wet-etch scission of the Si-O bond in the silicon oxynitride cluster Si(NH2)2(OH)-OSiH3 by HF plus HCl, 3 further explicit waters, etchant at 1 mol/L, its parts already together, associative path
functional: PBE0-D3(BJ)/SMD//B3LYP-D4
remark: this method missed its lab check
Gibbs free energy of TS4 (Si–O bond formation) relative to the separated reactants at 25 °C: -79.1 kJ/mol
ΔG(INT4) vs. separated reactants (adduct, 25 °C): -95.9 kJ/mol
G_rel of the 5th intermediate (adduct, T = 25 °C, referenced to separated reactants): -81.2 kJ/mol
Gibbs free energy change ΔG from the free reactants to the 6th intermediate (adduct) at 25 °C: -70.3 kJ/mol
relative free energy of TS7 with respect to the isolated reactants (Si-O bond scission, at 25 °C): -62.9 kJ/mol
free energy of the product complex with respect to the isolated reactants at 25 °C: -98.5 kJ/mol

aqueous-phase scission of the silicon–nitrogen bond in SiF3-N(CH3)2 (a molecular model for SiCN) by H3PO4, 3 further explicit waters, etchant at 1 mol/L, associative path
functional: LC-ωPBE-D3(BJ)/SMD//B3LYP-D4
remark: this method missed its lab check; no saddle was found, so a constrained structure stands in for it
relative Gibbs energy of TS4 (Si-N bond breaking, 25 °C, separated reactants set to zero): 4.9 kJ/mol

reaction of Si(NH2)F2-N(SiH3)2 (Si3N4 cluster model) with two HF in water to break the Si–N bond, 3 further explicit waters, etchant at 1 mol/L, its parts already together, associative path
functional: ωB97M-V/SMD//B3LYP-D4
remark: this method missed its lab check
relative Gibbs energy of TS4 (Si-N bond breaking, 25 °C, separated reactants set to zero): -74.1 kJ/mol
free energy of the product complex with respect to the isolated reactants at 25 °C: -114.8 kJ/mol

aqueous Cd–Te oxidation reaction between H2O2 and the Cd(OH)(H2O)2–TeH molecular cluster model of CdTe, 3 further explicit waters, etchant at 1 mol/L, multistep oxidation
functional: ωB97M-V/C-PCM//B3LYP-D4
remark: this method missed its lab check; a structure keeps a stray imaginary mode; includes the metal's uptake of water; the metal may hold too few waters
Gibbs energy of the fourth transition state relative to the separated reactants (Te-O forms and 2 H transfers, 25 °C): -139.2 kJ/mol
Gibbs energy of the fourth intermediate relative to the separated reactants (with the bond whole and a new group other than water on the metal after the oxidant has split, 25 °C): -171.2 kJ/mol
G(TS5) − G(separated reactants) for H transfer at 25 °C: -168.3 kJ/mol
Gibbs energy of the fifth intermediate relative to the separated reactants (with the bond whole and a new group other than water on the metal after the oxidant has split, 25 °C): -184.8 kJ/mol
Gibbs energy of the sixth transition state relative to the separated reactants (2 H transfers, 25 °C): -167.6 kJ/mol
Gibbs energy of the sixth intermediate relative to the separated reactants (with the bond whole and a new group other than water on the metal after the oxidant has split, 25 °C): -184.1 kJ/mol